DFT results

We ran r²SCAN on the (010) facet of C₄PdPtRb₄ (C2/m) (5.3 Å film) and found that its ionization energy is 1.25 eV.
We ran HSE06@PBE on the (112̄0) facet of Pb₃SSeTe (P3m1) (8.7 Å film) and found that its ionization energy is 5.09 eV.
When the (010) facet of Ga₂InN₃ (Imm2) (20.0 Å film) is calculated with rev-vdW-DF2, the ionization energy is 6.06 eV.
We ran GGA-PBE on the (100) facet of Al₃AsN₂ (Imm2) (8.2 Å film) and found that its ionization energy is 5.21 eV.
We ran LDA on a freestanding sheet of SSeSn (P1) (2 layers) (remark: doubtful) and found that its ionization energy is 6.55 eV.
When the (11-20) surface of Zr2Rh2BiSb (R3m) (4.5 Å film) is calculated with GGA-PBE, the ionization energy is 4.05 eV.
We ran GGA-PBE on a freestanding sheet of Hf₂S₆Zr and found that its ionization energy is 6.23 eV.
When the (001) facet of rock salt AlN (6.1 Å film) is calculated with r²SCAN, the ionization energy is 5.00 eV. In experiments on AlN (P63mc), the ionisation energy is 9.5 eV (air-exposed epitaxial film, unchanged after sputter and anneal, synchrotron ARUPS).